Calculated properties

With r2SCAN meta-GGA, we obtain for the (112̄0) face of hexagonal Y₂ScAlO₆ (yttrium scandium aluminum oxide) [P6̄m2] (7.0 Å slab) an electron affinity χ of 1.6 eV. With GGA-PBEsol, we obtain for a (112̄0)-oriented trigonal ordered In₀.₅Al₀.₅N surface [P3m1] (5.0 Å slab) an electron affinity χ of 4.5 eV. With PBE+D3(BJ), we obtain for a (112̄0)-oriented CuPt-ordered In₀.₅Ga₀.₅Sb surface (11.4 Å slab) an electron affinity χ of 4.1 eV. With rev-vdW-DF2, we obtain for a two-dimensional crystal of monoclinic ordered H₂Cd₀.₅Zn₀.₅O₂ [P2/m] (2-layer) an electron affinity χ of 2.3 eV. Calculations on a (112̄0)-oriented trigonal ordered In₀.₅Ga₀.₅N surface [P3m1] (10.1 Å slab) with HSE06@PBE yield an electron affinity χ of 4.4 eV. With SCAN, we obtain for the (10-10) surface of wurtzite SiGe [P63mc] (10.2 Å film, hydrogen-capped) an electron affinity χ of 3.6 eV. With GGA-PBEsol, we obtain for a (112̄0)-oriented trigonal Ge2 Si3 Sn1 surface [P3m1] (8.1 Å thick hydrogen-passivated film) an electron affinity χ of 3.5 eV. Calculations on a (110)-oriented zinc-blende cadmium(II) selenide surface [F4̄3m] (8.6 Å slab) with HSE06@PBE yield an electron affinity χ of 4.1 eV. Experimentally, CdSe (hexagonal, P63mc) has an electron affinity of 4.95 eV.